B2 PdAl (Pm-3m), Fe substituting for Pd, 1 in 16 | PBEsol (remark: doubtful) | substitution energy 1.2 eV
Ti10Ga6C (P-31m), Zn substituting for Ga, 1 in 18 | r²SCAN+SOC (remark: doubtful: it includes the strain energy of another functional's geometry) | substitution energy 1.1 eV
tetragonal lead titanate (P4mm), Pb-site Hf (Hf_Pb), 1 of 8 replaced | r2SCAN | substitution energy -2.6 eV
Ti4CrCN4 (R3m), Ti-site Pb (Pb_Ti) (site 2 of 4), 1 of 16 replaced | r2SCAN | substitution energy 9.7 eV
CdZn5Se6 (Cm), Se-site P (P_Se) (site 1 of 6), 1 of 18 replaced | PBEsol | substitution energy 1.8 eV
In2Al5Sb7 (I-4m2), Al-site Cd (Cd_Al) (site 3 of 3), 1 of 10 replaced | r2SCAN | substitution energy 0.8 eV
CrAl3 (I4/mmm), Cr-site W (W_Cr), 1 of 8 replaced | r2SCAN | substitution energy 0.3 eV
Fe3CoAl4 (P4/mmm), Al-site Pb (Pb_Al) (next to 4 Co and 4 Fe), 1 of 16 replaced | PBEsol | substitution energy 3.1 eV
Sc3HfC2S2 (P3m1), Te substituting for S (next to 3 Hf and 3 Sc), 1 in 8 | r²SCAN+SOC (remark: doubtful: it includes the strain energy of another functional's geometry) | substitution energy 2.9 eV
CrPtPd6 (P4/mmm), Pt-site Ag (Ag_Pt), 1 of 4 replaced | r2SCAN | substitution energy 0.0 eV
Mg6ZnGa (I4/mmm), Li substituting for Ga, 1 in 5 | SevenNet-0 (machine-learned potential) | substitution energy 0.0 eV
Ni9Sn2Sb (P4/mmm), Ni-site Pt (Pt_Ni) (site 4 of 4), 1 of 36 replaced | r2SCAN | substitution energy -0.2 eV
Ca2AgIn (Fm-3m), Ag-site Pt (Pt_Ag), 1 of 8 replaced | vdW-DF-cx (remark: doubtful: it includes the strain energy of another functional's geometry) | substitution energy -0.8 eV
γ-nickel orthosilicate, Si-site Ag (Ag_Si), 1 of 4 replaced | r²SCAN+rVV10 | substitution energy 9.3 eV
L12 MnNi3 (Pm-3m), Mn-site W (W_Mn), 1 of 8 replaced | r2SCAN (remark: doubtful) | substitution energy 0.7 eV
LaRh2Zn5 (Immm), Ag substituting for Zn (9-fold site), 1 in 20 | r2SCAN | substitution energy 0.6 eV
Mg7In (Fm-3m), In-site Ga (Ga_In), 1 of 8 replaced | optB88-vdW (remark: doubtful: it includes the strain energy of another functional's geometry) | substitution energy 0.0 eV
HfMoPt4Si6 (Pm), Si-site Ga (Ga_Si) (next to 2 Hf, 2 Mo and 2 Pt), 1 of 12 replaced | HSE06 | substitution energy 0.7 eV
Sr2Pd (I4/mmm), Pd-site Pt (Pt_Pd), 1 of 9 replaced | r²SCAN+SOC (remark: doubtful: it includes the strain energy of another functional's geometry) | substitution energy -0.6 eV
wolframite-type GaTaO4 (P2/c), Pd substituting for Ta, 1 in 4 | PBEsol | substitution energy 10.1 eV
Hf2Cu2Ga (P4/mbm), Ga-site Li (Li_Ga), 1 of 6 replaced | r²SCAN+SOC (remark: doubtful: it includes the strain energy of another functional's geometry) | substitution energy 1.8 eV
tantalum monoboride (Cmcm), Ta-site Nb (Nb_Ta), 1 of 14 replaced | optB88-vdW (remark: doubtful: it includes the strain energy of another functional's geometry) | substitution energy 0.1 eV
L12 Fe3Pt (Pm-3m), Pt-site Cd (Cd_Pt), 1 of 8 replaced | PET-OMat-S (machine-learned potential) | substitution energy 1.6 eV
Y2Ir3AuSi4 (C222), As substituting for Si (site 2 of 3), 1 in 12 | PET-MAD-S 1.6 (machine-learned potential) | substitution energy 0.6 eV